Ir(111), with a quarter layer of O in fcc hollows (2×2), Br atom (in Br2Si; bonded to Si) of reacted SiBr4 (split into Br2Si (on Ir and O) and 2 × Br (on Ir)), coverage 0.98 per nm²; r2SCAN on r2SCAN+rVV10 geometries (remark: other products may be lower); Bader charge of Br (ground state) -0.65 e; Bader charge of Br (with the core hole, counting its charge) 0.00 e; adsorbate's gain of Bader electrons with the core hole (which overstates the charge transfer) 0.86